Simulation summary

Cu1 O2 Sn1 [P4mm, No. 99], freestanding sheet, 1-layer slab
functional: LDA
remark: doubtful: the k-mesh, or the interpolation on it, may be too coarse
WF: 5.3 eV

Co1 Hf2 Mn1 (110) [P4/mmm, No. 123], 4.4 Å thin film
functional: PBEsol
remark: doubtful
WF: 4.0 eV

Li2 Zn1 (11$\bar{2}$0) [R3m, No. 160], 10.0 Å thin film
functional: PBEsol
WF: 2.8 eV

CoCu2 [Fm-3m], (110) surface, 5.9 Å film
functional: PBEsol
WF: 4.1 eV